Calculated properties

Crystal  Functional  Work of separation (WoS) [J m⁻²]  Shortest interatomic distance across the interface [angstrom]  Dipole-induced potential shift at the interface [eV]
Ibam SiSe2(010) on Pnma MoO3(100)  r2SCAN+rVV10  0.14  3.14  -0.75